Simulation summary

crystal  symmetry  case  theory  density of states within about 0.4 eV of the Fermi level [states/eV per atom]
Ru$_6$LuYC$_4$  P6/mmm  ε$_{biax}$ = +2.25% in the (0001) plane  TPSS  0.468